Computed values

[r2SCAN meta-GGA] hexagonal CoSb3Zr5 (space group P63/mcm, hexagonal), copper-on-cobalt substitution, 1 of 4 replaced: substitutional energy = -0.32 eV
[PET-MAD-S 1.6 (machine-learned potential)] tetragonal AgAuInPd (space group I-4m2, tetragonal): B_0 = 108 GPa